Simulation summary

[HSE06] Co4Pt6Ni2CuAu3 in #1: magnetic moment = 0.71 μB per atom
[PET-MAD-S 1.6 (machine-learned potential)] Ag5AuCu10 in #71: volume = 13.8 Å³ per atom
[LDA] Sr2Au3Zn4Al in #115, Au_i[0] center, pure-element reservoirs, 30-atom supercell (remark: doubtful: it includes the strain energy of another functional's geometry): formation energy = 0.02 eV
[r²SCAN+rVV10] Co2ZnSn4 in #166, (10-11) face, film 3.6 angstroms in thickness (remark: doubtful): density of states within about 0.2 eV of the Fermi level = 0.766 states/eV per atom